Simulation summary

compound & space group & case & functional & remark & ionization potential [eV] \\
\hline
AlGaN2 & Pna2_1, No. 33 & (010)-oriented surface, 12.6 Å slab & HSE06 & - & 6.58 \\
HgMgSe2 & I-42d, No. 122 & (110)-oriented surface, 6.4 Å slab & PBEsol & - & 5.70 \\
SnGeS2Se2 & Cm, No. 8 & sheet, 4L & HSE06+D3 & doubtful & 5.71 \\
AlGa3P2Sb2 & P3m1, No. 156 & (11-20)-oriented surface, 6.1 Å slab & PBEsol & - & 5.05 \\
SnKH & Ama2, No. 40 & (100)-oriented surface, 11.7 Å slab & HSE06 & - & 2.92 \\
TlHgCl & P4/nmm, No. 129 & (100)-oriented surface, 4.4 Å slab & r2SCAN & - & 5.96 \\
RbSnInCl6 & P312 & (11-20) surface, 10.6 Å film & HISS & - & 7.71 \\
RhNaRb2Br6 & - & (10-10) film, ca. 13 Å thick, in the ordered crystal's own setting, outermost Rb sites occupied by Cs & sX-LDA & - & 6.40 \\
Mg5SSe4 & Immm, No. 71 & (010)-oriented surface, 5.4 Å slab & vdW-DF & - & 5.45 \\
PdAg2O2 & C2/m, No. 12 & (110)-oriented surface, 8.5 Å slab & r2SCAN+rVV10 & - & 5.51 \\
ZrTl4Te4 & C2/m, No. 12 & (110)-oriented surface, 16.2 Å slab & HSE06 & - & 4.75 \\
BaSbAsO6 & P312 & (11-20) surface, 5.1 Å film & PBEsol & - & 7.17 \\
Al2InPSb2 & P3m1, No. 156 & (11-20)-oriented surface, 6.4 Å slab & r2SCAN & - & 5.21 \\
KRb4F5 & I4/m, No. 87 & (001)-oriented surface, 11.1 Å slab & HISS & - & 7.98 \\
Be2MgTe3 & Cc, No. 9 & (010)-oriented surface, 18.9 Å slab & mBEEF & - & 5.74 \\
AlInSb2 & P-4m2, No. 115 & (100)-oriented surface, 20.2 Å slab & PBEsol+D3 & - & 4.49 \\
SbAsTe3 & C2/m, No. 12 & sheet, 2L & HSE06+D3 & - & 4.87 \\
TlRbI2 & R-3m, No. 166 & (10-10)-oriented surface, 4.3 Å slab & N12-SX & - & 5.64 \\
Rb2TeSe2 & Cmc2_1, No. 36 & (110)-oriented surface, 12.7 Å slab & HSE06 & - & 4.46 \\
SnCs2Cl2At2 & I4/mmm, No. 139 & (100)-oriented surface, 8.3 Å slab & HSE06 & - & 5.07 \\
Zn2MgO3 & Pmn2_1, No. 31 & (010)-oriented surface, 9.6 Å slab & r2SCAN & - & 5.19 \\
InGa2As2Sb & Imm2 & (100) surface, 6.3 Å film & HLE17 & - & 5.92 \\
InCdAgS3 & Cm, No. 8 & (010)-oriented surface, 6.1 Å slab & PBEsol & - & 5.65 \\
SbGaS2Te & Cc, No. 9 & (010)-oriented surface, 13.9 Å slab & HSE06 & - & 5.62 \\
MgBaO2 & Pnma, No. 62 & (001)-oriented surface, 6.0 Å slab & TM & - & 4.80 \\
CaMgGe & P4/nmm & (001) surface, 14.6 Å film & HSE06 & - & 2.28 \\
HgPb2S3 & C2/m, No. 12 & (100)-oriented surface, 12.0 Å slab & HSE06 & - & 5.00 \\
Al3InAs3Sb & Cm, No. 8 & (010)-oriented surface, 10.4 Å slab & PBEsol & - & 5.15 \\
CuScSrTe3 & P2_1/m, No. 11 & (010)-oriented surface, 10.5 Å slab & HSE06 & - & 5.07 \\
Hf3S4SeTe & Cm & sheet, 1 layer & vdW-DF3-opt2 & doubtful & 5.24 \\
Cd3Mg2S2Se3 & Cm, No. 8 & (010)-oriented surface, 6.3 Å slab & MS-B86bl & - & 5.87 \\
MgBa2S2I2 & I4/mmm, No. 139 & (100)-oriented surface, 5.0 Å slab & r2SCAN & - & 5.80 \\